First-principles data

Formula, System, Theory, Remark, Thermodynamic threshold energy at 0 K [eV]
gas-phase dissociative electron attachment e⁻ + GaMe(SH) → Ga(SH)⁻ + CH3, -, ωB97M-V//ωB97X-D3(BJ), not checked against measurements, 0.88
gas-phase electron-impact dissociative ionization e + ZnClBr → ZnCl⁺ + Br + 2e, -, r2SCAN-D4//ωB97X-D3(BJ), not checked against measurements, 12.99
electron-impact ion-pair formation from gas-phase HfF2(OH)2 yielding HfF2(OH)⁺ and OH⁻, -, ωB97M-V//ωB97X-D3(BJ), not checked against measurements, 11.46
gas-phase dissociative ionization e⁻ + Zn(EtCp)2 → Zn(EtCp)⁺ + EtCp + 2 e⁻, -, B2GP-PLYP-D3(BJ)//ωB97X-D3(BJ), not checked against measurements, 9.96
the gas-phase dissociative ionization e⁻ + SeH(NMe2) → SeH⁺ + NMe2 + 2 e⁻, -, B2GP-PLYP-D3(BJ)//ωB97X-D3(BJ), not checked against measurements, 11.72
the gas-phase dissociative ionization e⁻ + Mn(EtCp)2 → Mn(EtCp)⁺ + EtCp + 2 e⁻, -, r2SCAN-D4//ωB97X-D3(BJ), not checked against measurements; a ground state's spin is unsure, 9.61
the gas-phase ion-pair formation e⁻ + SnI2 → SnI⁺ + I⁻ + e⁻, -, B2GP-PLYP-D3(BJ)//ωB97X-D3(BJ), not checked against measurements, 6.72
gas-phase dissociative electron attachment e⁻ + GaCl(OEt) → Ga(OEt) + Cl⁻, -, B2GP-PLYP-D3(BJ)//ωB97X-D3(BJ), not checked against measurements, -1.37
gas-phase dissociative ionization e⁻ + tmeda → (CH3)2NCH2CH2 + NMe2⁺ + 2 e⁻, parent molecule: tetramethylethylenediamine, CCSD(T)//ωB97X-D3(BJ), "a ground state's spin is unsure; the ion is taken intact, though it has a lower isomer", 12.25
the gas-phase dissociative electron attachment e⁻ + GeMe3(SiCl3) → GeMe3 + SiCl3⁻, -, ωB97M-V//ωB97X-D3(BJ), not checked against measurements, 0.35
the gas-phase ion-pair formation e⁻ + SbF2Cl → SbF2⁺ + Cl⁻ + e⁻, -, PBE0-D3(BJ)//ωB97X-D3(BJ), not checked against measurements, 8.79
dissociative electron attachment to gas-phase MoO2S yielding MoOS⁻ + O, -, ωB97M-V//ωB97X-D3(BJ), "not checked against measurements; unsure, as CCSD(T) disagrees", 3.19
the gas-phase dissociative ionization e⁻ + MoFCl → MoCl + F⁺ + 2 e⁻, -, r2SCAN-D4//ωB97X-D3(BJ), not checked against measurements, 22.65
gas-phase dissociative ionization e⁻ + GaMe(NHtBu) → GaMe + NHtBu⁺ (rearranged) + 2 e⁻, -, ωB97M-V//ωB97X-D3(BJ), not checked against measurements, 6.70
gas-phase dissociative ionization e⁻ + SiMe(NH2)3 → SiMe(NH2)2 + NH2⁺ + 2 e⁻, -, PBE0-D3(BJ)//ωB97X-D3(BJ), not checked against measurements, 15.66
electron-induced loss of a singly charged fluorine cation from gas-phase WF2(NH2) leaving neutral WF(NH2) and 2 free electrons, -, PBE0-D3(BJ)//ωB97X-D3(BJ), not checked against measurements; a ground state's spin is unsure, 23.19
gas-phase electron-impact dissociative ionization e + Ru(CO)3(NH3) → Ru(CO)3⁺ + NH3 + 2e, -, r2SCAN-D4//ωB97X-D3(BJ), not checked against measurements, 9.18
gas-phase dissociative electron attachment e⁻ + GeCl2(NMe2) → GeCl(NMe2) + Cl⁻, -, B2GP-PLYP-D3(BJ)//ωB97X-D3(BJ), not checked against measurements, -1.57
dissociative electron attachment to gas-phase Ru(CO)2(N2) producing Ru(CO)(N2)⁻ and CO, -, CCSD(T)//ωB97X-D3(BJ), not checked against measurements, 0.41
gas-phase electron-impact dissociative ionization CoO(OH) + e⁻ → OH⁺ + CoO + 2e⁻, -, B2GP-PLYP-D3(BJ)//ωB97X-D3(BJ), not checked against measurements; spin-contaminated, 17.50
gas-phase dissociative ionization e⁻ + SeMe(NCO) → Se(NCO) + CH3⁺ + 2 e⁻, -, B2GP-PLYP-D3(BJ)//ωB97X-D3(BJ), not checked against measurements, 12.30
gas-phase dissociative electron attachment e⁻ + Co(allyl)(CO)3 → Co(CO)3⁻ + allyl, -, ωB97M-V//ωB97X-D3(BJ), not checked against measurements; far from the other functionals; the double hybrid and the other functionals disagree, 0.84
dissociative electron attachment to gas-phase MgCl(NCO) producing MgCl⁻ and NCO, -, ωB97M-V//ωB97X-D3(BJ), not checked against measurements, 3.13
dissociative ionization of gaseous Sc(NH2) by electron impact yielding Sc⁺ + NH2 + 2 e⁻, -, PBE0-D3(BJ)//ωB97X-D3(BJ), not checked against measurements, 9.97
the gas-phase dissociative ionization e⁻ + Hdmap → CH3CH(CH2)OH⁺ (rearranged) + NMe2 + 2 e⁻, parent molecule: 1-dimethylamino-2-propanol, PBE0-D3(BJ)//ωB97X-D3(BJ), -, 9.03
electron-induced dipolar dissociation of gaseous SeHBr into H⁻ and SeBr⁺, -, B2GP-PLYP-D3(BJ)//ωB97X-D3(BJ), not checked against measurements, 11.42
dissociative electron attachment to gas-phase HfCl(OH)2 producing HfCl(OH)⁻ and OH, -, PBE0-D3(BJ)//ωB97X-D3(BJ), not checked against measurements, 4.78
gas-phase dissociative ionization e⁻ + Mo(iPrCp)H → Mo(iPrCp) + H⁺ + 2 e⁻, -, ωB97M-V//ωB97X-D3(BJ), not checked against measurements; a ground state's spin is unsure, 16.65
ion-pair process e⁻ + AgCl(C2H4) → [AgCl]⁻ + [C2H4]⁺ + e⁻ (gas phase), -, CCSD(T)//ωB97X-D3(BJ), not checked against measurements, 10.09
gas-phase dissociative ionization e⁻ + SiMe(CF3) → Si(CF3) + CH3⁺ + 2 e⁻, -, CCSD(T)//ωB97X-D3(BJ), not checked against measurements, 13.07
ion-pair process e⁻ + W(CO)3 → [W(CO)2]⁻ + [CO]⁺ + e⁻ (gas phase), -, r2SCAN-D4//ωB97X-D3(BJ), not checked against measurements, 15.24
gas-phase electron-impact dissociative ionization e + HfClBr → HfBr⁺ + Cl + 2e, -, ωB97M-V//ωB97X-D3(BJ), not checked against measurements; spin-contaminated, 12.23